Computed values

Sr3SbBr3 in I4132
functional: HSEsol
calculated bandgap energy: 2.15 eV

Au5NaCs4 in #38
functional: hybrid DFT (HSE06)
calculated lowest direct bandgap: 0.53 eV

Au3CsS2 in #63
functional: DD-r²SCANH with spin-orbit coupling
DD-r²SCANH direct–fundamental gap difference E_g,dir − E_g: 0.28 eV

MoGaO3 in #148, transition: Néel
functional: r²SCAN linear response
linear-response Curie–Weiss temperature Θ_CW: -2528 K
magnon band width W_mag (linear-response method): 415 meV
linear-response magnon speed: 138.1 km s⁻¹

Pa3Ge7Si2 in #123
functional: DFT (r2SCAN)
total magnetic moment per atom: 0.00 Bohr magnetons per atom

TlCs2 in #225
functional: DFT-PBE
volume: 73.8 A^3/atom

TlCs3F6 in #139
functional: hybrid DFT (HSE06)
calculated lowest direct bandgap: 5.92 eV

HgTlF3 in #161
functional: DD-r²SCANH with spin-orbit coupling
DD-r²SCANH direct–fundamental gap difference E_g,dir − E_g: 0.05 eV

TiMgK2Se4 in #70
functional: DFT-PBE
volume: 32.3 A^3/atom

Tc2NiMgO6 in #146
functional: r²SCAN+U
calculated lowest direct bandgap: 1.98 eV

Mg2AlTaO6 in R3
functional: DFT (r2SCAN)
modulus of rigidity (G): 98 GPa
Young's modulus: 248 GPa

Ir2LiP2 in #152
functional: DFT (r2SCAN)
ρ: 8.89 g/cc
E_compound − E_competing phases: 89 meV/atom
energy of cohesion: 5.15 eV/atom
density of states at the Fermi level: 0.36 per eV per atom

AuRbSe2 in #127
functional: r²SCAN+rVV10
ρ: 6.32 g/cc
E_compound − E_competing phases: -52 meV/atom
energy of cohesion: 3.18 eV/atom

TaTiO4 in #65, spin-unpolarized
functional: DFT-PBE
volume: 11.4 A^3/atom

TlNaO2 in #166
functional: hybrid DFT (HSE06)
calculated bandgap energy: 1.88 eV

Be3Cs2TeSe3 in #9
functional: HSEsol
volume: 25.4 A^3/atom

LiInO2 in P41212
functional: DFT (r2SCAN)
formation energy from the elements: -1.85 eV/atom

VRbF3 in #194
functional: r²SCAN+rVV10
total magnetic moment per atom: 0.00 Bohr magnetons per atom

Li10Ti2Ag7 in I4/mmm
functional: DFT (r2SCAN)
formation energy from the elements: -0.11 eV/atom

NbIBr3 in #2
functional: hybrid DFT (HSE06)
calculated lowest direct bandgap: 1.34 eV

LaTlSe2 in #164
functional: hybrid DFT (HSE06)
E_compound − E_competing phases: 49 meV/atom

CoGeF8 in #215
functional: r²SCAN+U
volume: 15.7 A^3/atom

AlTi4CO2 in #194
functional: DFT (r2SCAN)
ρ: 4.75 g/cc
E_compound − E_competing phases: 59 meV/atom
energy of cohesion: 6.21 eV/atom
density of states at the Fermi level: 0.54 per eV per atom

InBiCs2I6 in #87
functional: DFT (r2SCAN)
volume: 49.2 A^3/atom

NaSr2O in Cmme
functional: DFT (r2SCAN)
K_0: 13 GPa

MgFeRh2 in Fm-3m
functional: DFT (r2SCAN)
formation energy from the elements: -0.40 eV/atom

Lu3Gd2P4 in #166
functional: r²SCAN+rVV10
formation energy from the elements: -1.58 eV/atom

SrGe2S5 in Fdd2
functional: DFT (r2SCAN)
volume: 23.8 A^3/atom

AgK2BS3 in #15
functional: r²SCAN+rVV10
total magnetic moment per atom: 0.00 Bohr magnetons per atom

Ca3CN2Te2 in #12
functional: DFT (r2SCAN)
volume: 23.6 A^3/atom

Cs2InGaBr6 in Fm-3m
functional: r²SCAN+rVV10
ρ: 4.50 g/cc
E_compound − E_competing phases: 70 meV/atom
energy of cohesion: 2.97 eV/atom

Al4Ca in #139
functional: DFT (r2SCAN)
K_0: 60 GPa